amorphous SiO2 surface bearing 4.1 OH groups per nm², reaction O-H* + Hf(MeCp)2Me(OMe) → O-Hf(MeCp)2Me* + MeOH (Hf(MeCp)2Me(OMe) = methoxo(methyl)bis(methylcyclopentadienyl)hafnium) at a full inhibitor layer of trimethoxy(propyl)silane (bound by Si(nPr)(OMe)3 + H* → SiC5H13O2* + CH4O; 2.8 per nm²), less one molecule per cell,, 1.45 nm² cell, gas at 10 Pa | transition-state theory on rev-vdW-DF2//r2SCAN+rVV10 (remark: not checked against measurements; a spectator ligand has slipped on or left its metal; one patch of a glass that a learned potential made; the slab has a lower form; with estimated vibrations) | log10 of the net rate per site in s⁻¹ at 150 °C, ignoring competing reactions: -7.5 | log10 of the net rate per site in s⁻¹ at 250 °C, ignoring competing reactions: -7.0 | log10 of the net rate per site in s⁻¹ at 350 °C, ignoring competing reactions: -6.6